Simulation summary

* tetragonal ScMnPt2 in P4/mmm, tetragonal, biaxially strained by -3.6% in the (001) plane: TM DOS near E_F (about ±0.2 eV) 0.397 states/eV per atom, mean Fermi velocity ⟨v_F⟩ 4.833 10⁵ m/s, spin polarization near the Fermi level -66.83 %, maximum spin magnetic moment on a single atom 3.524 μB
* cubic EuHg in Pm-3m, cubic, optimized from the CsCl prototype: DFT-HSE06 computed VBM–CBM gap 0.0 eV